Computed values

crystal & space group & theory & volume [Å3/atom] \\
\hline
SrScNiAs2 & I-4m2 & r2SCAN+rVV10 & 21.3 \\